Simulation summary

Ag₅Ge₂ in R-3m; r2SCAN meta-GGA; density of states within about 0.2 eV of the Fermi energy: 0.312 states/eV per atom
rock-salt yttrium monophosphide; DFT (PBEsol); density of states within about 0.2 eV of the Fermi energy: 0.114 states/eV per atom; directionally averaged bare plasma frequency: 2.429 eV; directionally averaged resistivity–mean free path product: 57.73 10⁻¹⁶ Ω m²
Eu2SeTe in R-3m; DFT (PBEsol) (remark: doubtful); density of states within about 0.2 eV of the Fermi energy: 0.614 states/eV per atom; near-EF spin polarization: 85.33 %
AuAgPb₃ in C2; r2SCAN meta-GGA; density of states within about 0.2 eV of the Fermi energy: 0.412 states/eV per atom
A15 Ti₃Au; SCAN; density of states within about 0.2 eV of the Fermi energy: 0.866 states/eV per atom
δ-tungsten mononitride in P-6m2; DFT (PBE); density of states within about 0.2 eV of the Fermi energy: 0.520 states/eV per atom; ⟨vF⟩: 6.963 10⁵ m/s
PbGe₂SiTe₅ in P3m1; DFT-LDA (remark: doubtful); density of states within about 0.2 eV of the Fermi energy: 0.450 states/eV per atom
ZrCuSi₂ in P4/nmm; DFT (PBEsol); density of states within about 0.2 eV of the Fermi energy: 0.397 states/eV per atom
Ni₃Pd in P-6m2; r2SCAN meta-GGA; density of states within about 0.2 eV of the Fermi energy: 1.699 states/eV per atom; ⟨vF⟩: 2.193 10⁵ m/s; near-EF spin polarization: -81.64 %; maximum atom-resolved spin moment: 0.821 Bohr magnetons
Hf4ZnSn in C2/m, -1.5% biaxial strain in the (001) plane; DFT (PBEsol); density of states within about 0.2 eV of the Fermi energy: 0.475 states/eV per atom; total energy per atom referenced to zero strain: 4.238 meV/atom; average in-plane normal stress (+ tensile, − compressive): -2.069 GPa
InGaNAs in R3m, -1.5% uniaxial strain along [11-20]; DFT (PBEsol); density of states within about 0.2 eV of the Fermi energy: 0.316 states/eV per atom; total energy per atom referenced to zero strain: 0.926 meV/atom; uniaxial normal stress (compression negative): -0.896 GPa
Ta₃NbC₃Si in Immm; r2SCAN meta-GGA; density of states within about 0.2 eV of the Fermi energy: 0.414 states/eV per atom
NbMoN2 in P-3m1, +0.8% biaxial strain in the (0001) plane; DFT (PBE); density of states within about 0.2 eV of the Fermi energy: 0.412 states/eV per atom; ⟨vF⟩: 5.717 10⁵ m/s; total energy per atom referenced to zero strain: 2.565 meV/atom; average in-plane normal stress (+ tensile, − compressive): 5.035 GPa
Lu₆AuIn in Pm-3; AM05; density of states within about 0.2 eV of the Fermi energy: 1.190 states/eV per atom
MnVS₂Se₂ in P-6m2; PBE+D3(BJ) (remark: not the ground state); density of states within about 0.2 eV of the Fermi energy: 0.592 states/eV per atom; near-EF spin polarization: 38.09 %; maximum atom-resolved spin moment: 1.261 Bohr magnetons
GaTe in Pm-3m; DFT (PBE) (remark: doubtful); density of states within about 0.2 eV of the Fermi energy: 0.604 states/eV per atom